Calculated properties

## Li2AgAl3O6 (space group C2/m)
PW91 results
average electron effective mass: 0.45 m0

## In2SbBi (space group P4mm, no. 99)
r2SCAN+rVV10 results
E_f: -0.03 eV per atom

## B20 RuGe, -1.5% biaxial strain in the (001) plane
PBEsol results
wavenumber of the lowest-lying optical phonon at the Brillouin zone centre (negative if imaginary): 115.4 cm⁻¹

## 2H-CuAlO2
PBEsol results
C33: 580.1 GPa
C44: 38.06 GPa
Poisson's ratio from the Hill-averaged bulk and shear moduli: 0.304
longitudinal sound speed in the polycrystalline material: 7.544 km s⁻¹
S-wave velocity of the polycrystalline material: 4.006 km s⁻¹
Debye temperature derived from elastic moduli: 620.2 K

## HfCoNiSi2 (space group I-4m2, no. 119), +3% uniaxial strain along [001]
PBEsol results
D(E) averaged from about 0.2 eV below to about 0.2 eV above EF: 0.744 states/eV per atom
largest local magnetic moment (spin contribution): 0.003 μB

## Al2AsSb (space group P-4m2)
TPSS results
cell volume per atom: 26.4 Å3/atom

## ZrPtS4 (space group P2/c, no. 13)
PBE+D3(BJ) results
remark: without LO-TO splitting
highest-frequency Γ mode without LO–TO splitting: 340 cm⁻¹

## Mg7Al (space group P-6m2, no. 187)
PBEsol results
remark: doubtful: the k-mesh, or the interpolation on it, may be too coarse
lattice constant a: 6.306 Å
unit-cell edge length c: 5.008 Å

## zinc-blende ZnS (space group F-43m)
HSE06 results
calculated minimum direct energy gap: 3.170 eV
experiment: band gap = 3.68 eV (cubic, 298 K)

## B2 ZrRu (space group Pm-3m, no. 221)
PBEsol results
C44: 67.85 GPa
Poisson's ratio from the Hill-averaged bulk and shear moduli: 0.314
longitudinal sound speed in the polycrystalline material: 5.732 km s⁻¹
S-wave velocity of the polycrystalline material: 2.987 km s⁻¹
Debye temperature derived from elastic moduli: 388.4 K

## Ti3Ta3Al2C4 (space group P-3m1, no. 164)
rSCAN results
calculated Eg: 0.00 eV

## GeBi2In2S7 (space group P-3m1, no. 164)
rev-vdW-DF2 results
theoretical density: 5.549 g/cm³
avg. NN distance rNN: 2.684 Å
lattice constant a: 3.915 Å
unit-cell edge length c: 21.30 Å
d_avg (S site to first-shell neighbours): 2.765 Å

## Sr4ICl7 (space group Pm)
LDA results
E_f: -2.66 eV per atom

## KVSe2 (space group R3m, no. 160)
LDA results
D(E) averaged from about 0.2 eV below to about 0.2 eV above EF: 1.071 states/eV per atom
average band velocity magnitude at EF: 0.923 10⁵ m/s
degree of spin polarisation around EF: 99.98 %
largest local magnetic moment (spin contribution): 1.817 μB

## CaTiO3 (space group R3m, no. 160)
GW (G₀W₀@PBE) results
calculated Eg: 4.06 eV
experiment: CaTiO3 (Pnma): band gap = 3.4 eV (n-type)

## ZrSnS2Se2, sheet
PET-OMat-S (machine-learned potential) results
remark: without LO-TO splitting
highest-frequency Γ mode without LO–TO splitting: 311 cm⁻¹